[harmonic transition-state theory on optB88-vdW//rev-vdW-DF2] CO2* → CO* + O* on Mo(110) with 10.7 × 10¹⁴ O atoms/cm² present beforehand, 1.12 nm² cell (remark: the same calculation in rev-vdW-DF2 missed its lab check on clean surfaces' barriers; the layer has a lower arrangement that the search missed): log10 kf(200 °C) in s⁻¹ = 11.7, log10 kf(300 °C) in s⁻¹ = 11.9, log10 kf(400 °C) in s⁻¹ = 12.1, log10 of the reverse rate coefficient in s⁻¹ per surface site at 300 °C, for unit coverages of the reacting species = -5.0
[PBE0-D3(BJ)//ωB97X-D3(BJ)] the gas-phase dissociative electron attachment e⁻ + CrO2Br2 → CrO2Br + Br⁻ (remark: not checked against measurements; the double hybrid and the other functionals disagree): Eth (thermochemical, 0 K) = -0.89 eV
[HSE06 ΔSCF] atomistic model 3 of SiO2 on the (001) surface of silicon, O atom (bonded to 2 Si at 1.62 to 1.64 Å with an angle of 132°; 3.4 Å from the defect's centre; 1.6 Å into the Si from the interface) at a Si dangling bond (backed by three Si, a model of the Pb1 centre) (charge 0; spin moment 1 μB; 1.1 Å into the Si from the interface) in a stack (remark: atoms' shifts narrowly missed their lab check; one small model of the interface; the mean of any spin-split line): O 1s core-level shift relative to the same atom in the defect-free structure = -0.05 eV
[r2SCAN on r2SCAN+rVV10 geometries] α-cristobalite SiO2(101) surface with 4.9 single silanol groups per nm², surface O atom (bonded to Si, and to Mo of the adsorbate; 0.5 Å below the adsorbate-free surface's top heavy atom) beside the adsorbed product of the step O-Mo(NtBu)2(NMe2)* + H2O → O-Mo(NtBu)2(OH)* + HNMe2 (earlier: Mo(NtBu)2(NMe2)2 binds at O-H and loses NMe2 as HNMe2), coverage 0.61 per nm² (remark: the product may have lower forms): initial-state Bader charge of O (no core hole) = -1.40 e, net Bader charge of the core-ionized oxygen atom, core-hole charge included = -0.83 e
[RPBE//r2SCAN+rVV10] bare Si(001)-2×1 surface, reaction SiH4(g) → SiH3* + H* (dissociative adsorption; SiH3 goes to the Si atom and H to the Ga atom) at the two atoms of one dimer (bare Si and bare Ga), 2.36 nm² cell (remark: not checked against measurements): pre-reaction adsorption energy, negative when bound = 0.15 eV, reaction energy ΔE, separated reactants → product = -0.80 eV
[DFT-LDA] polar orthorhombic (Pca21) HfO2 with Sc on 12.5% of the cation sites and compensating vacancies on 3.12% of the O sites, (111) film at 0% biaxial strain, one quasi-random Hf28Sc4O62 cell (remark: not checked against measurements): ⟨ε^S⟩, static relative permittivity = 21.7, static dielectric constant normal to the film at fixed strain = 21.2, average high-frequency dielectric constant ε∞ = 5.09, κ along the long axis a (static, fixed strain) = 19.3, b-axis static k value at fixed strain = 22.1, static dielectric constant along the polar c axis at fixed strain = 23.6
[r2SCAN meta-GGA] wurtzite AlN with 4.17% B on the cation sublattice, (0001) film at +2% biaxial strain, one quasi-random Al46B2N48 cell, single domain (remark: not checked against measurements): stiffness tensor element c11 = 373 GPa, stiffness tensor element c12 = 110 GPa, stiffness tensor element c13 = 105 GPa, stiffness tensor element c33 = 333 GPa, stiffness tensor element c44 = 131 GPa
[r2SCAN+rVV10] F2 adsorbate on β-phase Si3N4(0001) with 6.0 F and 6.0 NH per nm², coverage 0.67 per nm², reacted: split into F (on N) and F (on Si), 1 F-F bond opened (remark: not checked against measurements; other products may be lower): adsorption energy with surface reaction, referenced to the gas-phase molecule (exothermic negative) = -2.37 eV
[LAK ΔSCF on r2SCAN geometries] non-crystalline In–Ga–Zn oxide with [In]:[Ga]:[Zn] = 2:1:3, O atom (neighbours Zn at 1.93 Å (which has 4 O), Zn at 1.96 Å (4 O), Zn at 2.00 Å (4 O), In at 2.29 Å (5 O); 2.48 Å from the defect) at an O vacancy (charge +2; the missing O was bonded to 1 In, 1 Ga and 2 Zn; nearest metals Zn at 2.1 Å, Zn at 2.1 Å, In at 2.4 Å, Ga at 2.6 Å and In at 3.0 Å) (remark: not checked against measurements; a learned potential made the glass; without the cell's charged background, about 0.2 eV higher per unit of positive charge): ΔEB(O 1s) with respect to the pristine-film O average = 0.41 eV
[DFT (PBEsol)] superlattice built from repeated rutile TiO2/SnO2 (100) bilayers, 2 and 2 cation planes in turn, stress-free, space group Pc, the ideal rutile cell's axes, single domain at 0 K and fixed strain (remark: the same calculation in r2SCAN+rVV10 missed its lab check; the cell is polar, so this may be a frozen ferroelectric's response; undoped rutile TiO2 comes out much too soft): out-of-plane dielectric constant between fields of ±1 MV/cm = 21.8, polarization change ΔP⊥ under 1 MV/cm applied normal to the layers = 1.84 μC/cm2, energy-storage density W at E = 1 MV/cm (E ⊥ layers) = 0.92 J/cm³
[r2SCAN + SOC] rutile-type IrO2 (remark: not checked against measurements): electron-phonon coupling strength λ = 0.186, a-axis transport EPC constant = 0.196, λtr,c = 0.190, ω_log = 48.4 meV
[rev-vdW-DF2] the reaction CH2CHCC* → CHCHCC* + H* on Al/Co-terminated CoAl(110) (remark: not checked against measurements): reaction energy for separately adsorbed reactants and products = -0.42 eV
[scalar-relativistic MP2] isolated Mo⁰–In⁰ atom pair, lowest electronic state found, classical scattering by the repulsive part of the potential, by centre-of-mass energy (remark: not checked against measurements; less sure, as one determinant describes the pair poorly): diffusion cross-section Q⁽¹⁾ at E = 100 eV = 5.23 Å², diffusion cross-section Q⁽¹⁾ at E = 300 eV = 3.27 Å², diffusion cross-section Q⁽¹⁾ at E = 1000 eV = 1.85 Å², diffusion cross-section Q⁽¹⁾ at E = 3000 eV = 1.01 Å²
[HSE06 hybrid DFT] ZnInGaO4 (R3m, rhombohedral), P at an interstitial site (remark: this charge state isn't settled): minimum P–O interatomic distance in charge state +5 = 1.52 Å, minimum P–O interatomic distance in charge state +3 = 1.63 Å
[r2SCAN-D4//ωB97X-D3(BJ)] gas-phase ion-pair formation e⁻ + TiCl3(OEt) → TiCl2(OEt)⁺ + Cl⁻ + e⁻ (remark: not checked against measurements): Eth (thermochemical, 0 K) = 8.47 eV
[r2SCAN+rVV10] O vacancy near the interface of amorphous HfO2 on single-layer MoS2, 6.1 Å into the amorphous HfO2 from interface 1, total charge +1, reaction: H in the O vacancy → the vacancy + H on a nearby anion (remark: one path at one site in one model; only H's modes are counted, with one too many at the saddle; not checked against measurements): ΔZPE of the forward barrier for H = -0.028 eV, zero-point energy correction to the forward activation energy, with deuterium = -0.020 eV, ΔE_ZPE,rev (H) = -0.133 eV, ΔE_ZPE,rev (D) = -0.094 eV, ΔE_ZPE (reaction, H) = 0.105 eV, ZPE correction to the reaction energy (D) = 0.074 eV
[scalar-relativistic Hartree-Fock] isolated Co⁰–Kr⁰ atom pair, lowest electronic state found, head-on collision, by centre-of-mass energy (remark: not checked against measurements): r_min(E = 1 eV) = 2.614 Å, r_min(E = 3 eV) = 2.111 Å, r_min(E = 10 eV) = 1.666 Å, r_min(E = 30 eV) = 1.339 Å, r_min(E = 100 eV) = 1.031 Å, r_min(E = 300 eV) = 0.804 Å
[PBE0-D3(BJ)//ωB97X-D3(BJ)] gas-phase dissociative ionization e⁻ + Mo(CO)2(PMe3) → Mo(CO)(PMe3)⁺ + CO + 2 e⁻ (remark: not checked against measurements): Eth (thermochemical, 0 K) = 8.24 eV
[HSE06 (partly with r2SCAN force constants) + T-matrix and Boltzmann transport] wurtzite AlN, Mn substituting for Al, charge -1, 5 unpaired electrons, no free-carrier scattering, 1e20 defects/cm³ (remark: the same calculation in r2SCAN missed its lab check on dopants that give free carriers; the defect's scattering is probably a little low; leaves out scattering by the defect's spin or reorientation): mean defect-induced phonon scattering rate at 2 THz = 0.39 ns⁻¹, mean defect-induced phonon scattering rate at 3 THz = 3.2 ns⁻¹, mean defect-induced phonon scattering rate at 4 THz = 30 ns⁻¹, mean defect-induced phonon scattering rate at 6 THz = 150 ns⁻¹, mean defect-induced phonon scattering rate at 8 THz = 80 ns⁻¹, mean defect-induced phonon scattering rate at 12 THz = 90 ns⁻¹
[B2GP-PLYP-D3(BJ)//ωB97X-D3(BJ)] gas-phase dissociation SbH2(SiMe3) → SbH(SiMe3) + H (remark: not checked against measurements): dissociation energy at 0 K = 2.70 eV
[PBE0-D3(BJ)] gas-phase reaction BI2 → BI + I: R(B-I_LG) in the reactant, LG = leaving group = 2.087 Å, total Mayer-Wiberg bond order to the leaving ligand = 1.43, reciprocal of the compliance constant of the bond that breaks = 234 N/m, Bader charge of the leaving ligand in the reactant = -0.22 e, De to unrelaxed fragments = 269 kJ/mol
[RPBE on rev-vdW-DF2 geometries] one Li atom on suspended single-layer 1H-TaS2 with two vertically aligned S vacancies, one per face (remark: the same calculation in r2SCAN+rVV10 missed its lab check; a lower state that displaces an atom of the sheet isn't counted; a site away from the opening is lower): Eb at the lowest-energy site, relative to the free atom (positive = bound) = 2.77 eV, ΔE at the most stable site, relative to an adatom on the defect-free sheet = 0.49 eV
[RPBE] ZnO (P6_3mc, hexagonal), wurtzite structure, in tension along [2-1-10], other stresses relaxed: true stress at 1% tensile strain = 1.13 GPa, true stress at 2.5% tensile strain = 2.86 GPa, true stress at 5% tensile strain = 5.57 GPa, true stress at 7.5% tensile strain = 8.17 GPa, true stress at 10% tensile strain = 10.6 GPa, true stress at 12.5% tensile strain = 12.7 GPa
[RPBE + defect scattering theory] Zr3Al (Pm-3m, cubic), Zr monovacancy (remark: not checked against measurements): specific residual resistivity (dilute limit) = 29.3 μΩ cm per at.%